Computed values

compound, symmetry, functional, remark, result
iron tin germanide (Fe6SnGe), P4/mmm, MACE-MPA-0 (machine-learned potential), -, single-crystal elastic constant C44 104.3 GPa; Hill-averaged Poisson ratio 0.333; polycrystalline longitudinal elastic wave velocity vl 5.218 km/s; transverse wave speed cT in a polycrystalline solid 2.613 km/s; θD from the mean sound velocity 371.0 K
europium diselenide, I4/mmm, GGA-PBEsol, -, ρ_calc 7.344 g/cc; ⟨dNN⟩ 2.895 Å; a-axis lattice constant 4.020 Å; cell length c 17.35 Å; shortest interatomic distance involving Eu 2.922 Å
Sr3Si2O7, I4/mmm, r²SCAN, -, me* 0.43 m0
NbVIr10 intermetallic, C2/m, HISS, -, volume per atom 14.0 Å3/atom
lead cadmium tin sulfide (Pb2CdSnS4), Imm2, WC, doubtful: it includes the strain energy of another functional's geometry, energy relative to the ordered P4mm structure 2.429 meV atom⁻¹
calcium disulfide, C2/c, MACE-MPA-0 (machine-learned potential), without LO-TO splitting, highest-frequency Γ mode without LO–TO splitting 383 cm-1
Ba2CaB2O6, R-3m, GGA-PBEsol, -, lowest optical phonon frequency at Γ (imaginary shown as negative) 53.09 cm-1
vanadium gallium oxide (VGaO2), R-3m, AM05, doubtful: it includes the strain energy of another functional's geometry, formation enthalpy -1.78 eV atom⁻¹